Simulation summary

An O atom (bonded to 2 In, 1 Ga and 1 Zn; to 1 In, 1 Ga and 1 Zn without the defect; 3.30 Å from the defect) at interstitial H (charge -1; as a hydroxyl; nearest metals Ga at 2.2 Å, Zn at 2.4 Å, Ga at 2.4 Å, In at 2.9 Å and Ga at 3.0 Å) in glassy InGaZnO4 was studied in r2SCAN (remark: not checked against measurements; a learned potential made the glass; metals trap two of the electrons, and in HSE06 such forms are almost never as stable as charge +1; includes a lasting rearrangement of the glass; without the cell's charged background, about 0.2 eV higher per unit of positive charge; with the core hole its sign may differ), where its initial-state ΔBE(O 1s) vs. the O mean in the defect-free film equals -0.53 eV and its initial-state oxygen 1s core-electron binding energy minus that of the same atom without the defect equals 0.05 eV.
The 90° partial dislocation of Shockley type in AlAs [F-43m, No. 216] (Burgers vector 1/6⟨112⟩, line along ⟨110⟩, glide plane (111), core structure: glide set, with the single-period reconstruction, dipole array with cores 20 Å apart) was studied in r2SCAN (remark: this method missed its lab check; the cell has little or no gap, so it may not be converged), where its core energy relative to the lowest-energy core structure in r2SCAN, average of the Al and As cores equals 0.035 eV/Å.
gaseous WHF3 (name: trifluorohydridotungsten) was studied in ωB97M-V//ωB97X-D3(BJ), where its E(cation//cation) − E(cation//neutral) equals -0.56 eV.
Sn3Ti2 [Cmce, No. 64] (r2SCAN-relaxed structure, a < c < b) was studied in LAK, where its areal ballistic conductance for transport normal to the (001) plane equals 0.260 ×10¹⁵ S/m², its areal ballistic conductance for transport normal to the (100) plane equals 0.220 ×10¹⁵ S/m², its areal ballistic conductance for transport normal to the (010) plane equals 0.165 ×10¹⁵ S/m², its areal ballistic conductance for transport normal to the (110) plane equals 0.216 ×10¹⁵ S/m², its areal ballistic conductance for transport normal to the (101) plane equals 0.240 ×10¹⁵ S/m² and its areal ballistic conductance for transport normal to the (011) plane equals 0.257 ×10¹⁵ S/m².